Computed values

When aqueous [Si(C6H4O2)3]²⁻ (octahedral, singlet, ligand bound by 6 phenolic O; ligand, in any protonation state: catecholate) is calculated with ωB97M-V/SMD//B3LYP-D4 with 12 explicit outer waters, the total intrinsic atomic orbital charge on the outer waters is -0.47 e.